DFT results

Compound & Space group & Theory & Energy of formation [eV per atom] \\
\hline
WMoS2Se2 & Pm & rev-vdW-DF2 & -0.81 \\